Calculated properties

Within WC, CaAuCu₄ (F-43m, #216) is found to have a formation energy of -0.2 eV/atom.